First-principles data

r2SCAN+rVV10+SOC gives a 2D form of TiSnTaS₆ (#8) (2 layers) a density of electronic states g(E) within roughly 0.2 eV on either side of the Fermi level of 0.288 states/eV per atom.

HSE06 predicts that CaIr₂RhAl₄ (#166) has a density of electronic states g(E) within roughly 0.2 eV on either side of the Fermi level of 0.108 states/eV per atom.